Computed values

With DFT (LDA), we obtain for 2H-chromium diselenide (remark: doubtful: it includes the strain energy of another functional's geometry) an energy relative to the octahedral (1T) structure of -149.6 meV/atom.